Computed values

At the r²SCAN+rVV10 shifted to the HSE06 gap level, monoclinic Pd(SO4)2·2H2O (P2_1/c) shows a refractive index at long wavelengths of 2.07, an electronic permittivity of 4.27, a refractive index at 589 nm of 2.24, a birefringence at long wavelengths of 0.189, a birefringence at 589 nm of 0.288 and a Abbe number of 6.4. At the r²SCAN shifted to the HSE06 gap level, trigonal CoC6N6H3 (P-31m) shows a refractive index at long wavelengths of 1.69, an electronic permittivity of 2.87, a refractive index at 589 nm of 1.71, a birefringence at long wavelengths of 0.057, a birefringence at 589 nm of 0.059 and a Abbe number of 50. According to r²SCAN shifted to the HSE06 gap with spin–orbit coupling, PbIBr (Pnma) has a refractive index at long wavelengths of 2.63, an electronic permittivity of 6.94, a refractive index at 589 nm of 2.95, a birefringence at long wavelengths of 0.170, a birefringence at 589 nm of 0.273 and an onset of direct absorption at 1 per μm of 2.65 eV. At the r²SCAN+U shifted to the HSE06 gap level, tundrite Na2Ce2TiSiO12C2 shows a refractive index at long wavelengths of 1.78, an electronic permittivity of 3.17, a refractive index at 589 nm of 1.81, a birefringence at long wavelengths of 0.081, a birefringence at 589 nm of 0.087 and a Abbe number of 41. According to r²SCAN+U shifted to the HSE06 gap, monoclinic PtCoNd2O6 (P2_1/c) has a refractive index at long wavelengths of 2.32, an electronic permittivity of 5.36, a refractive index at 589 nm of 2.41, a birefringence at long wavelengths of 0.042, a birefringence at 589 nm of 0.048 and a Abbe number of 18. At the r²SCAN shifted to the HSE06 gap level, monoclinic In5S5Cl (P2_1/m) shows a refractive index at long wavelengths of 2.63, an electronic permittivity of 6.93, a refractive index at 589 nm of 2.91, a birefringence at long wavelengths of 0.106, a birefringence at 589 nm of 0.245 and an onset of direct absorption at 1 per μm of 2.07 eV. At the r²SCAN+rVV10 shifted to the HSE06 gap level, tetragonal RhCs4O4 (I4/m) shows a refractive index at long wavelengths of 2.02, an electronic permittivity of 4.07, a refractive index at 589 nm of 2.14, a birefringence at long wavelengths of 0.275, a birefringence at 589 nm of 0.351 and an onset of direct absorption at 1 per μm of 2.95 eV. At the r²SCAN shifted to the HSE06 gap level, tetragonal AgCaTeF (P4/nmm) shows a refractive index at long wavelengths of 2.55, an electronic permittivity of 6.49, a refractive index at 589 nm of 2.81, a birefringence at long wavelengths of 0.033, a birefringence at 589 nm of 0.055 and an onset of direct absorption at 1 per μm of 2.22 eV. At the r²SCAN+rVV10 shifted to the HSE06 gap level, triclinic C13H12Br2N4OPb (P-1) shows a refractive index at long wavelengths of 1.93, an electronic permittivity of 3.74, a refractive index at 589 nm of 2.02, a birefringence at long wavelengths of 0.418, a birefringence at 589 nm of 0.514 and a Abbe number of 13. At the r²SCAN shifted to the HSE06 gap level, Fr2AgScF6 (Fm-3m) shows a refractive index at long wavelengths of 1.61, an electronic permittivity of 2.59, a refractive index at 589 nm of 1.62, a Abbe number of 72, an onset of direct absorption at 1 per μm of 6.36 eV and a calculated onset above band gap of 0.81 eV. According to r²SCAN shifted to the HSE06 gap, trigonal TiSrLi2O4 (P3_121) has a refractive index at long wavelengths of 1.83, an electronic permittivity of 3.34, a refractive index at 589 nm of 1.86, a birefringence at long wavelengths of 0.001, a birefringence at 589 nm of 0.000 and a Abbe number of 39. According to r²SCAN+U+rVV10 shifted to the HSE06 gap, monoclinic CrYF6 (C2/m) has a refractive index at long wavelengths of 1.54, an electronic permittivity of 2.38, a refractive index at 589 nm of 1.55, a birefringence at long wavelengths of 0.077, a birefringence at 589 nm of 0.079 and a Abbe number of 75.